Calculated properties

## barium triselenide (P-42_1m)
r²SCAN+rVV10 results
density: 5.52 g/cm³
energy above competing phases: -43 meV/atom
cohesive energy: 3.85 eV/atom
expt.: density 5.52 g/cm³ (BaS3 type, X-ray powder diffraction)

## Y3InSb4O16 (P2)
r²SCAN results
density: 6.19 g/cm³
energy above competing phases: 28 meV/atom
cohesive energy: 5.31 eV/atom